{"compound": "Fe3Ga", "space_group": "I4/mmm", "method": "r²SCAN", "states at the Fermi level per eV per atom of its element (Fe 3d)": 0.51, "states at the Fermi level per eV per atom of its element (Ga 4s)": 0.050, "states at the Fermi level per eV per atom of its element (Ga 4p)": 0.25}
{"compound": "HfMn2Al5", "space_group": "I4/mmm", "method": "r²SCAN", "states at the Fermi level per eV per atom of its element (Hf 5d)": 0.43, "states at the Fermi level per eV per atom of its element (Mn 3d)": 0.67, "states at the Fermi level per eV per atom of its element (Al 3p)": 0.12}
{"compound": "Zr2Co2Pt", "space_group": "P4/mbm", "method": "r²SCAN", "states at the Fermi level per eV per atom of its element (Zr 4d)": 0.74, "states at the Fermi level per eV per atom of its element (Co 3d)": 0.46, "states at the Fermi level per eV per atom of its element (Pt 5d)": 0.17}
{"compound": "Ba2PdZnAl6", "space_group": "R-3m", "method": "r²SCAN", "states at the Fermi level per eV per atom of its element (Ba 5d)": 0.36, "states at the Fermi level per eV per atom of its element (Pd 4d)": 0.090, "states at the Fermi level per eV per atom of its element (Zn 3d)": 0.016, "states at the Fermi level per eV per atom of its element (Al 3p)": 0.25}
{"compound": "Pd2Pt3In2", "space_group": "C2/m", "method": "r²SCAN", "states at the Fermi level per eV per atom of its element (Pd 4d)": 0.36, "states at the Fermi level per eV per atom of its element (Pt 5d)": 0.52, "states at the Fermi level per eV per atom of its element (In 5s)": 0.068, "states at the Fermi level per eV per atom of its element (In 5p)": 0.32}
{"compound": "Ti3SiCN", "space_group": "P-3m1", "method": "r²SCAN", "states at the Fermi level per eV per atom of its element (Ti 3d)": 0.43, "states at the Fermi level per eV per atom of its element (Si 3p)": 0.11, "states at the Fermi level per eV per atom of its element (C 2p)": 0.032, "states at the Fermi level per eV per atom of its element (N 2p)": 0.069}
{"compound": "La6AuZn", "space_group": "I4/mmm", "method": "r²SCAN", "states at the Fermi level per eV per atom of its element (La 5d)": 0.78, "states at the Fermi level per eV per atom of its element (La 4f)": 0.094, "states at the Fermi level per eV per atom of its element (Au 5d)": 0.091, "states at the Fermi level per eV per atom of its element (Zn 3d)": 0.008}
{"compound": "RbTl3Mn2Cl9", "space_group": "P-3m1", "method": "r2SCAN+U+rVV10", "states at the Fermi level per eV per atom of its element (Tl 6s)": 0.00, "states at the Fermi level per eV per atom of its element (Tl 6p)": 0.00, "states at the Fermi level per eV per atom of its element (Mn 3d)": 0.37, "states at the Fermi level per eV per atom of its element (Cl 3p)": 0.16}
{"compound": "SmRhZn", "space_group": "Pnma", "method": "r²SCAN", "states at the Fermi level per eV per atom of its element (Sm 5d)": 0.60, "states at the Fermi level per eV per atom of its element (Rh 4d)": 0.29, "states at the Fermi level per eV per atom of its element (Zn 3d)": 0.008}
{"compound": "Sr3Ni3Zn", "space_group": "Cmcm", "method": "r²SCAN", "states at the Fermi level per eV per atom of its element (Sr 4d)": 0.42, "states at the Fermi level per eV per atom of its element (Ni 3d)": 0.57, "states at the Fermi level per eV per atom of its element (Zn 3d)": 0.010}
{"compound": "Ti3PdZn2", "space_group": "Pmmm", "method": "r²SCAN", "states at the Fermi level per eV per atom of its element (Ti 3d)": 0.94, "states at the Fermi level per eV per atom of its element (Pd 4d)": 0.22, "states at the Fermi level per eV per atom of its element (Zn 3d)": 0.017}
{"compound": "Pd8ZnSe2", "space_group": "Cm", "method": "r²SCAN", "states at the Fermi level per eV per atom of its element (Pd 4d)": 0.39, "states at the Fermi level per eV per atom of its element (Zn 3d)": 0.006, "states at the Fermi level per eV per atom of its element (Se 4p)": 0.45}
{"compound": "BaLaMnS4", "space_group": "Cmcm", "method": "r²SCAN", "states at the Fermi level per eV per atom of its element (Ba 5d)": 0.022, "states at the Fermi level per eV per atom of its element (La 5d)": 0.018, "states at the Fermi level per eV per atom of its element (La 4f)": 0.010, "states at the Fermi level per eV per atom of its element (Mn 3d)": 0.25, "states at the Fermi level per eV per atom of its element (S 3p)": 0.13}
{"compound": "Sr2Au3Zn5", "space_group": "Ibam", "method": "r²SCAN", "states at the Fermi level per eV per atom of its element (Sr 4d)": 0.64, "states at the Fermi level per eV per atom of its element (Au 5d)": 0.052, "states at the Fermi level per eV per atom of its element (Zn 3d)": 0.006}
{"compound": "Sr2Ir2Ga3", "space_group": "C2/m", "method": "r²SCAN", "states at the Fermi level per eV per atom of its element (Sr 4d)": 0.32, "states at the Fermi level per eV per atom of its element (Ir 5d)": 0.39, "states at the Fermi level per eV per atom of its element (Ga 4s)": 0.037, "states at the Fermi level per eV per atom of its element (Ga 4p)": 0.38}
{"compound": "Sr3Y4S8", "space_group": "C2/m", "method": "r2SCAN+rVV10", "states at the Fermi level per eV per atom of its element (Sr 4d)": 0.22, "states at the Fermi level per eV per atom of its element (Y 4d)": 0.61, "states at the Fermi level per eV per atom of its element (S 3p)": 0.038}